Relaxed structures from a DFT study of Ru(EtCp)2 adsorbed on amorphous Si2N2O with 1.7 NH2, 3.4 OH and 3.4 NH per nm²

They can include metastable forms and reference structures, such as a clean host or a free molecule. Learned potentials proposed many of the starting structures, and made any amorphous part.

A slab (C14H42N38O18RuSi35), relaxed in r2SCAN+rVV10 with the first 43 atoms held:
148
Lattice="10.922 0 0 0.0679 10.7905 0 0 0 36" pbc="T T F"
H 0.708 9.594 5
H 10.115 7.177 5.79
N 0.896 10.101 5.853
H 7.609 5.787 5.981
H 4.85 7.588 6.139
H 3.106 3.447 6.18
H 0.412 4.178 6.151
H 6.426 8.573 6.28
H 3.903 5.499 6.486
H 7.761 3.693 6.649
O 9.733 1.228 6.785
H 4.053 0.94 6.923
N 7.094 8.241 6.956
Si 10.594 10.637 6.956
N 2.712 3.195 7.079
Si 4.576 6.609 7.206
Si 7.427 6.565 7.23
Si 10.137 7.73 7.165
N 9.49 9.339 7.226
N 7.232 0.273 7.261
Si 1.631 9.395 7.302
H 3.095 9.39 7.338
N 7.762 3.068 7.436
Si 1.142 3.917 7.402
H 6.286 0.528 7.525
Si 8.35 1.5 7.583
N 0.922 7.84 7.628
Si 3.59 1.934 7.909
Si 7.85 9.495 7.861
N 6.018 6.035 8.082
N 8.939 6.819 8.06
N 0.775 10.541 8.269
N 3.588 7.161 8.469
O 0.424 2.97 8.571
N 1.164 5.246 8.554
Si 1.85 6.815 8.665
O 4.874 2.335 8.835
O 2.588 1.441 9.069
Si 8.107 3.356 9.133
N 8.503 1.684 9.304
N 9.365 4.446 9.44
Si 9.002 6.091 9.548
Si 0.161 4.258 9.594
Si 1.458 0.441 9.607
N 7.655 9.66 9.611
Si 6.164 5.468 9.731
N 6.685 3.828 9.954
Si 3.832 7.176 10.185
Si 7.766 0.538 10.258
Si 5.565 2.567 10.292
O 10.339 6.612 10.28
N 2.102 7.258 10.345
O 2.451 10.036 10.264
N 7.526 6.309 10.395
O 4.797 5.893 10.501
N 0.439 1.043 10.89
N 6.265 1.109 10.973
O 4.385 8.38 11.131
Si 1.805 8.784 11.061
N 0.135 9.111 11.076
O 4.595 3.356 11.308
N 0.427 4.018 11.32
Si 7.962 9.208 11.317
Si 10.429 7.637 11.545
N 8.799 10.728 11.537
Si 10.467 10.618 11.681
Si 0.841 2.421 11.873
Si 8.017 6.411 12.037
N 8.832 7.916 11.973
Si 5.916 0.174 12.45
N 2.455 2.228 12.356
N 6.625 9.329 12.402
Si 3.693 3.367 12.623
Si 3.978 8.976 12.649
Si 10.751 5.068 12.713
N 0.376 6.73 12.682
N 2.304 8.684 12.712
N 8.991 5.153 12.763
N 4.303 10.681 12.767
O 3.207 4.819 13.13
O 10.896 2.157 13.261
N 6.887 6.458 13.301
O 10.724 10.487 13.311
Si 3.247 1.127 13.447
O 6.597 0.97 13.719
Si 6.441 8.094 13.692
O 6.814 3.693 13.799
Si 1.367 7.67 13.758
N 4.389 2.414 13.903
N 4.769 8.188 13.926
Si 7.697 5.052 13.986
N 0.631 4.568 14.147
Si 0.33 0.895 14.237
Si 6.054 2.367 14.375
H 4.242 7.438 14.368
H 10.764 9.104 14.418
Si 2.258 5.023 14.476
N 2.007 0.697 14.553
H 0.343 3.699 14.567
N 2.348 6.697 14.777
O 0.44 8.468 14.839
O 7.364 8.478 14.993
H 2.2 0.066 15.328
H 7.255 9.377 15.318
H 3.408 3.44 15.467
H 9.526 1.017 15.642
N 8.073 5.23 15.627
O 10.488 1 15.663
O 2.831 4.173 15.738
H 2.22 6.955 15.75
H 4.063 9.663 15.766
H 8.517 6.093 15.911
N 6.432 2.311 16.035
H 8.454 4.446 16.137
H 6.392 3.184 16.544
H 6.051 1.566 16.604
H 0.047 6.724 16.834
H 4.476 7.198 16.848
C 4.274 9.956 16.785
H 3.625 1.338 16.898
H 0.53 9.123 16.902
H 6.164 7.59 17.027
C 4.041 0.462 17.375
H 0.423 5.142 17.526
C 5.199 7.638 17.544
H 2.406 6.608 17.744
C 0.287 6.2 17.762
C 4.835 9.073 17.767
C 0.867 9.256 17.918
H 0.397 0.631 18.289
H 10.353 6.3 18.434
C 1.55 6.774 18.407
Ru 2.902 9.829 18.476
H 5.447 5.758 18.583
C 4.515 0.389 18.723
C 0.828 10.475 18.66
C 5.262 6.807 18.818
C 1.418 8.23 18.754
C 5.024 9.841 18.963
H 1.787 6.217 19.318
H 4.527 1.201 19.436
H 4.326 6.876 19.376
H 6.068 7.148 19.472
H 5.429 9.473 19.892
C 1.721 8.835 20.016
C 1.358 10.216 19.96
H 1.397 0.143 20.759
H 2.143 8.324 20.869

A slab (C14H42N38O18RuSi35), relaxed in r2SCAN+rVV10 with the first 43 atoms held:
148
Lattice="10.922 0 0 0.0679 10.7905 0 0 0 36" pbc="T T F"
H 0.708 9.594 5
H 10.115 7.177 5.79
N 0.896 10.101 5.853
H 7.609 5.787 5.981
H 4.85 7.588 6.139
H 3.106 3.447 6.18
H 0.412 4.178 6.151
H 6.426 8.573 6.28
H 3.903 5.499 6.486
H 7.761 3.693 6.649
O 9.733 1.228 6.785
H 4.053 0.94 6.923
N 7.094 8.241 6.956
Si 10.594 10.637 6.956
N 2.712 3.195 7.079
Si 4.576 6.609 7.206
Si 7.427 6.565 7.23
Si 10.137 7.73 7.165
N 9.49 9.339 7.226
N 7.232 0.273 7.261
Si 1.631 9.395 7.302
H 3.095 9.39 7.338
N 7.762 3.068 7.436
Si 1.142 3.917 7.402
H 6.286 0.528 7.525
Si 8.35 1.5 7.583
N 0.922 7.84 7.628
Si 3.59 1.934 7.909
Si 7.85 9.495 7.861
N 6.018 6.035 8.082
N 8.939 6.819 8.06
N 0.775 10.541 8.269
N 3.588 7.161 8.469
O 0.424 2.97 8.571
N 1.164 5.246 8.554
Si 1.85 6.815 8.665
O 4.874 2.335 8.835
O 2.588 1.441 9.069
Si 8.107 3.356 9.133
N 8.503 1.684 9.304
N 9.365 4.446 9.44
Si 9.002 6.091 9.548
Si 0.161 4.258 9.594
Si 1.457 0.441 9.608
N 7.653 9.66 9.616
Si 6.16 5.466 9.728
N 6.686 3.829 9.954
Si 3.834 7.181 10.188
Si 7.766 0.539 10.259
Si 5.567 2.566 10.29
O 10.335 6.606 10.294
N 2.103 7.258 10.347
O 2.447 10.037 10.273
N 7.521 6.31 10.383
O 4.797 5.895 10.499
N 0.427 1.042 10.881
N 6.269 1.113 10.976
O 4.389 8.382 11.137
Si 1.805 8.781 11.07
N 0.133 9.107 11.076
O 4.593 3.366 11.293
N 0.422 4.018 11.32
Si 7.957 9.215 11.33
N 8.8 10.732 11.541
Si 10.42 7.64 11.555
Si 10.467 10.615 11.681
Si 0.83 2.414 11.865
Si 7.994 6.411 12.025
N 8.82 7.913 11.974
N 2.449 2.221 12.319
N 6.636 9.348 12.434
Si 5.926 0.196 12.471
Si 3.672 3.373 12.592
Si 10.745 5.072 12.7
N 8.982 5.152 12.745
N 0.365 6.739 12.702
N 2.31 8.681 12.721
Si 3.987 8.983 12.658
N 4.311 10.693 12.77
O 3.157 4.817 13.09
O 10.896 2.15 13.26
N 6.864 6.444 13.282
O 10.743 10.475 13.307
Si 3.244 1.138 13.427
O 6.596 1.043 13.712
Si 6.452 8.096 13.708
Si 1.377 7.67 13.776
N 4.361 2.438 13.88
N 4.78 8.208 13.938
O 6.754 3.771 13.979
Si 7.734 5.071 13.99
Si 0.333 0.887 14.237
N 0.589 4.575 14.155
Si 5.999 2.387 14.42
H 4.249 7.488 14.422
N 2.014 0.722 14.543
H 0.327 3.675 14.525
Si 2.233 5.006 14.454
H 10.811 9.123 14.488
N 2.348 6.669 14.777
O 0.49 8.477 14.888
O 7.354 8.5 15.011
H 2.248 0.14 15.341
H 3.349 3.37 15.416
H 7.825 7.756 15.408
N 8.385 5.361 15.535
H 9.388 5.489 15.587
H 9.54 0.874 15.657
O 10.498 0.963 15.664
O 2.797 4.12 15.693
H 2.316 6.927 15.759
H 5.198 9.814 15.887
N 6.234 2.231 16.101
H 5.452 6.053 16.095
H 8.043 4.857 16.34
H 2.633 9.054 16.252
H 5.92 1.378 16.543
H 5.999 3.019 16.689
C 4.669 9.805 16.828
C 3.317 9.377 17.024
C 5.375 6.194 17.164
H 0.618 8.37 17.352
H 3.316 5.444 17.606
H 7.371 7.049 17.726
C 4.23 5.893 17.965
C 6.389 6.716 18.026
Ru 4.661 8.038 18.104
C 5.207 10.141 18.108
H 1.444 7.144 18.321
H 6.215 10.477 18.306
C 0.878 8.077 18.37
C 3.01 9.448 18.423
H 10.87 7.885 18.909
C 1.694 9.157 19.072
C 4.187 9.921 19.085
H 1.11 10.085 19.103
C 4.523 6.23 19.323
C 5.864 6.734 19.355
H 1.877 8.875 20.114
H 4.282 10.08 20.149
H 2.596 6.128 20.21
H 6.385 7.074 20.239
H 3.595 3.824 20.32
C 3.64 5.987 20.504
C 3.829 4.579 21.073
H 3.854 6.733 21.275
H 4.862 4.425 21.389
H 3.18 4.412 21.935
